First-principles data

* Ni3Sb2Se2 [C2/m]: r2SCAN worst-axis resistivity scaling figure of merit ρ_0 × λ 20.7 ×10⁻¹⁶ Ω m²
* ScTiGa [P4/nmm]: r2SCAN colour parameter L* 76, CIELAB a* 5, CIELAB b* 1, chroma C* 5
* Ca13Pd2 [P-1]: r2SCAN mean Bader charge on calcium atoms 0.58 e, mean Bader charge on palladium atoms -3.37 e
* Sr3La3Au4 [Amm2]: r2SCAN formation energy -0.67 eV atom⁻¹
* SrB2S4 [Cccm]: r2SCAN strontium electric field gradient (V_zz) 4.42 ×10²¹ V/m², electric field gradient asymmetry η at the strontium nucleus 0.06, magnitude of e²qQ/h at the Sr site 32.6 MHz, position of the highest-frequency peak in the strontium NQR spectrum 5.44 MHz, boron electric field gradient (V_zz) -0.108 ×10²¹ V/m², electric field gradient asymmetry η at the boron nucleus 0.15
* AgMg2GaS4 [I-42m]: r2SCAN magnitude of e²qQ/h at the S site 12.7 MHz, position of the highest-frequency peak in the sulfur NQR spectrum 6.35 MHz
* Au2HfAl [Fm-3m]: r2SCAN volume-specific absorption cross-section σ_abs/V of a small sphere in H₂O (400–700 nm) 17 μm²/μm³, volume-specific absorption cross-section σ_abs/V of a small sphere in H₂O (700–1350 nm) 5.5 μm²/μm³
* Ir2SnP [P21/c]: r2SCAN α_s (opaque sample) 47 %, luminous transmittance T_lum for a 10 nm thin film 19 %, width of the hyperbolic frequency range 0.00 eV, mean interband ε″ (800–2500 nm) 28